Computed values

Hf(NEtMe)4 adsorbed on bare NiSi(010), in the setting Pnma, whose b is the shortest axis, associative (non-dissociative) adsorption at 0.44 nm⁻²; r²SCAN+rVV10 (remark: the thin slab distorts; the surface is metastable, as it has a lower form); deformation energy of the surface 0.64 eV; deformation energy of the adsorbate 2.49 eV; interaction energy of the deformed adsorbate and surface -6.25 eV; nonlocal dispersion term of the adsorption energy -1.39 eV
GaN (gallium mononitride) [P6_3mc], Ge on Ga's site at the prismatic stacking fault on (11-20), 1/2[1-101] translation, in the +1 charge state; HSE06 on r²SCAN geometries (remark: not checked against measurements); segregation energy (on the site nearest the fault plane, negative if bound) 0.036 eV; segregation energy (on the lowest site near the fault, negative if bound) -0.122 eV
a-SiO2 slab with 4.1 surface OH per nm², MoO2Cl2 adsorbed on a full inhibitor layer of bis(dimethylamino)dimethylsilane (bound by SiMe2(NMe2)2 + H* → SiC4H12N* + C2H7N; 2.1 per nm²), 1.45 nm² supercell; transition-state theory on r²SCAN+rVV10 (remark: not checked against measurements; one patch of a glass that a learned potential made; the slab has a lower form; with estimated vibrations); Arrhenius activation energy of molecular desorption (400 °C) 0.86 eV; log10 of the prefactor of molecular desorption in s⁻¹ (400 °C) 17.5; log10 of the rate constant of molecular desorption in s⁻¹ (250 °C) 9.2; log10 of the rate constant of molecular desorption in s⁻¹ (400 °C) 11.1; log10 of the rate constant of molecular desorption in s⁻¹ (550 °C) 12.3
bare Ir(111) slab, N atom (bonded to 2 C and Sn, and to Ir of the surface; one of 2 alike) of intact adsorbed Sn(NMe2)4, adsorbed at an areal density of 0.98/nm²; r²SCAN ΔSCF on r²SCAN+rVV10 geometries (remark: its lab check passed, but had no case like this; partly dissociated, with a bond stretched by over 18%; at best metastable, as a reacted form is lower); core-level N 1s binding energy (from the Fermi level, calibrated to one measured line) 397.68 eV
the reaction CH2C(CH2)NH* → CH2C(CH2)N* + H* on Cu(111); rev-vdW-DF2; N-H distance in the transition state (breaking bond) 1.69 Å; magnitude of the transition state's imaginary frequency (rigid slab) 1188 cm-1; net Bader charge on the adsorbate in the transition state -0.87 e; zero-point correction to the forward barrier -0.20 eV
SiCl2N(CH3)2 adsorbed on Si-terminated NiSi2(111); optB88-vdW//rev-vdW-DF2 (remark: the same calculation in rev-vdW-DF2 missed its lab check); formation energy (against CH4(g), NH3(g), SiH4(g), HCl(g) and H2(g)) -1.43 eV
reaction C2H6* → 2 CH3* on Ni-terminated δ-Ni2Si(100) (axes b < a < c); rev-vdW-DF2 (remark: not checked against measurements); reaction energy (each species adsorbed separately) 0.22 eV
a 5-atom Ni cluster on bare β-Si3N4(0001), unreacted with the surface; r²SCAN+rVV10 (remark: this method missed its lab check; the surface is metastable, as it has a lower form); energy of the heaped or upright form less the flat-lying form 0.70 eV
gas-phase dissociative electron attachment e⁻ + Fe(dmbd)(CO)2 → Fe(dmbd)(CO)⁻ + CO, dmbd: 2,3-dimethylbutadiene; ωB97M-V//ωB97X-D3(BJ) (remark: not checked against measurements; a ground state's spin is unsure); thermochemical threshold energy at 0 K 0.35 eV
a-HfO2 with an areal fluorine density of 6.7×10¹⁴ cm⁻², reaction Hf(Me2amd)2* + 2 F* → Hf vacancy + HfF2(Me2amd)2(g) (Me2amd = N,N'-dimethylacetamidinate) at a top Hf atom (originally bonded to 5 F and 1 O), 1.19 nm² surface cell; HSE06-D3(BJ)//r²SCAN+rVV10 (remark: not checked against measurements; a state may be metastable; crowded by its periodic images; one patch of a glass that a learned potential made; the surface is metastable, as it has a lower form); desorption energy of the etch product 4.57 eV
the gas-phase dissociation GaMe(OiPr) → Ga(OiPr) + CH3; B2GP-PLYP-D3(BJ)//ωB97X-D3(BJ) (remark: not checked against measurements); bond dissociation energy at 0 K 0.84 eV
Rb4Au7Sn2 [R-3m], DFT-r2SCAN optimised crystal structure; LAK; product ρλ of resistivity and mean free path (constant mean free path, along a) 56.2 ×10⁻¹⁶ Ω m²; product ρλ of resistivity and mean free path (constant mean free path, along c) 33.7 ×10⁻¹⁶ Ω m²; product ρλ of resistivity and mean free path (constant mean free path, from the conductivity's mean over directions) 46.0 ×10⁻¹⁶ Ω m²
Ru (elemental ruthenium) [P6_3/mmc], solute In on the (0001) surface, type-B close-packed step (triangular microfacet) of the unreconstructed (01-19) vicinal face, alternating A and B steps at a mean spacing of 10.5 Å, In coverage of one per 8.1 Å of step; DFT (PBEsol) (remark: not checked against measurements); binding energy to the step (from its best terrace site to its best step site, positive if it gathers at steps) 0.26 eV; change in the step energy per length (on moving the In from the terrace to the step) -32 meV/Å; log10 of the ratio of its best step site's occupancy to its best terrace site's (dilute Boltzmann estimate at 25 °C) 4.4; log10 of the ratio of its best step site's occupancy to its best terrace site's (dilute Boltzmann estimate at 200 °C) 2.8; log10 of the ratio of its best step site's occupancy to its best terrace site's (dilute Boltzmann estimate at 400 °C) 1.9
wurtzite GaN with In on 8.33% of the cation sites, stress-free, one quasi-random Ga44In4N48 cell, uniform polarization reversal through the layered hexagonal structure; DFT-LDA (remark: the same calculation in r2SCAN+rVV10 missed its lab check; real films switch at far lower fields); intrinsic coercive field from the path's steepest slope (forward) 39.9 MV/cm; intrinsic coercive field from the path's steepest slope (backward) 39.9 MV/cm
pseudomorphic Hf overlayer on Ta(100), 2 monolayers; r²SCAN+rVV10; work function 3.96 eV; shortest distance from the first layer to substrate Ta 3.00 Å; Bader charge per atom of the first layer 0.60 e; magnitude of the top layer's Hirshfeld spin moment per atom 0.41 μB; top layer's d-band centre relative to the Fermi level 1.79 eV
fcc Ir(100) with a thin melt-quenched Al2O3 overlayer, layer areal density 51 atoms/nm², average of 2 samples, 118 Å² in-plane cell; PBEsol + Boltzmann transport (remark: the same calculation in r2SCAN missed its lab check; a learned potential made the layer); diffuseness 1 - p of electron scattering (share of drift momentum lost, 0 if specular) 0.659; added resistivity times thickness per surface of a thick film 4.84 μΩ cm nm
a-InGaZnO4 (cooling rate 270 K/ps), In atom (with a share of the trapped electrons; neighbours O at 2.04, 2.05, 2.23, 2.35 and 2.49 Å; nearest metal Ga at 3.00 Å; 2.1 Å from the defect) at an O vacancy (charge 0; the missing O was bonded to 2 In and 2 Zn; nearest metals Zn at 1.7 Å, In at 1.9 Å, In at 2.1 Å, Zn at 2.6 Å and Zn at 3.2 Å); LAK on r²SCAN geometries (remark: such values missed their lab check, which had only other elements; a learned potential made the glass); quadrupole coupling C_Q of ¹¹⁵In -338 MHz; field-gradient asymmetry η 0.48
gas-phase DEA reaction GeF2Br + e⁻ → GeFBr + F⁻; r²SCAN-D4//ωB97X-D3(BJ) (remark: not checked against measurements); thermochemical threshold energy at 0 K 0.01 eV
Ta in place of one Si atom 2.7 Å below the Si-terminated hexagonal MoSi2(10-11) surface; rev-vdW-DF2; height of Ta above the clean surface's top atoms -2.69 Å; displacement of Ta from the lattice site 0.09 Å; distance from Ta to the nearest Mo 2.63 Å; distance from Ta to the nearest Si 2.68 Å; Bader charge of Ta 0.82 e; largest displacement of a host atom 0.21 Å
InP (indium monophosphide) [F-43m], stretched equally in all directions within (100), thickness unconstrained; r2SCAN meta-GGA; strain energy (at 0.8% biaxial strain) 1.0 meV/atom; strain energy (at 2% biaxial strain) 5.8 meV/atom; strain energy (at 4% biaxial strain) 22.1 meV/atom; strain energy (at 6% biaxial strain) 47.4 meV/atom; strain energy (at 8% biaxial strain) 80.5 meV/atom; strain energy (at 10% biaxial strain) 120.4 meV/atom
isolated neutral Ne–Tc diatomic system, lowest-lying state found, classical elastic scattering, repulsive part of the interaction, vs. relative kinetic energy; scalar-relativistic LDA (remark: not checked against measurements); momentum-transfer cross section (at 100 eV) 3.06 Å²; momentum-transfer cross section (at 300 eV) 1.76 Å²; momentum-transfer cross section (at 1000 eV) 0.904 Å²; momentum-transfer cross section (at 3000 eV) 0.422 Å²
PtSi [Pnma], (201) surface, outer planes as cut: Si/Si/Pt/PtSi at depths of 0.0/0.3/0.6/0.9 Å, axes: 5.7 × 3.6 × 6.0 Å; optB88-vdW//rev-vdW-DF2 (remark: not checked against measurements); surface energy (at mid-range chemical potentials) 1.59 J/m2
ferroelectric orthorhombic (Pca2_1) ZrO2(001) sandwiched between short-circuited Si-terminated NiSi2(001) electrodes, 8 cation planes thick, fluorite-type NiSi2 strained to fit the film, abrupt single-domain model, polarization counted from cubic fluorite, at the interface that the polarization points toward; r²SCAN+rVV10 (remark: not checked against measurements; the electrode is strained by up to 5.8%; an electrode reconstructed); distance from the film's outermost cations to the electrode's first plane 2.28 Å; buckling of the electrode's first plane 0.03 Å; Bader charge of the nearer half of the electrode 1.85 e/nm²; mean Bader charge of the film's outermost O -1.50 e; greatest height of the film's O beyond its outermost cations 0.58 Å
a-In–Ga–Zn–O with cation ratio In:Ga:Zn = 1:3:2, Zn atom (bonded to 4 O at 1.90 to 2.17 Å), quenched sample no. 7, free of defects; r2SCAN meta-GGA (remark: such values missed their lab check; a learned potential made the glass); quadrupole coupling C_Q of ⁶⁷Zn -28.5 MHz; field-gradient asymmetry η 0.45